DFT results

Q: What does MACE-MPA-0 (machine-learned potential) give for a neutral Ga interstitial in BaGaAlS4 (P4/nbm) (28-atom cell, from the pure elements)?
A: The defect formation enthalpy ΔH_f is 0.80 eV.

Task: estimate the HSE06 result for a neutral Si vacancy defect (v_Si) (site 3 of 3) in Si3CGe2 (Cm) (36-atom cell, chemical potentials of the pure elements) (remark: doubtful: it includes the strain energy of another functional's geometry).
Answer: defect formation enthalpy ΔH_f 3.68 eV

Q: What does SevenNet-l3i5 (machine-learned potential) give for neutral antisite K on the Na sublattice (K_Na) in CsKNaP (P-3m1) (32-atom cell, chemical potentials of the pure elements)?
A: The defect formation enthalpy ΔH_f is 0.36 eV.

Q: What does LDA give for a neutral H interstitial defect (H_i) in WC-type ZrSe (supercell of 54 atoms, under selenium-rich conditions) (remark: doubtful: it includes the strain energy of another functional's geometry)?
A: The defect formation enthalpy ΔH_f is -0.70 eV.

Q: What does PBEsol give for a neutral Al vacancy in TiTa5Al2C4 (P-3m1) (48-atom cell, from the pure elements) (remark: doubtful)?
A: The defect formation enthalpy ΔH_f is 3.53 eV.

Task: estimate the r2SCAN result for a neutral Pt vacancy defect (v_Pt) (site 4 of 4) in Pt9AuCu2 (P4/mmm) (48-atom cell, chemical potentials of the pure elements).
Answer: defect formation enthalpy ΔH_f 1.13 eV

Q: What does HSE06 give for a neutral Zn vacancy defect (v_Zn) in CaZnTeO5 (C2/c) (32-atom cell, chemical potentials of the pure elements) (remark: doubtful: it includes the strain energy of another functional's geometry)?
A: The defect formation enthalpy ΔH_f is 7.63 eV.

Q: What does PBEsol give for a neutral Lu vacancy defect (v_Lu) (site 4 of 4) in Ca3Lu4O9 (R3) (32-atom cell, chemical potentials of the pure elements)?
A: The defect formation enthalpy ΔH_f is 12.50 eV.

Q: What does r2SCAN give for a neutral Ca vacancy in CaPtGa (P-6m2) (36-atom cell, from the pure elements)?
A: The defect formation enthalpy ΔH_f is 3.26 eV.

Task: estimate the r2SCAN+SOC result for neutral interstitial Rh (Rh_i) in La6RhZn2 (P-62m) (27-atom cell, chemical potentials of the pure elements).
Answer: defect formation enthalpy ΔH_f -1.44 eV

Task: estimate the PET-OMat-S (machine-learned potential) result for a neutral Ge-on-In antisite in BaInGe (P3m1) (27-atom cell, from the pure elements).
Answer: defect formation enthalpy ΔH_f -0.16 eV

Q: What does HSE06 give for a neutral P vacancy (site 2 of 2) in Ta5As2P3 (P-6m2) (30-atom cell, from the pure elements) (remark: doubtful: it includes the strain energy of another functional's geometry)?
A: The defect formation enthalpy ΔH_f is 5.05 eV.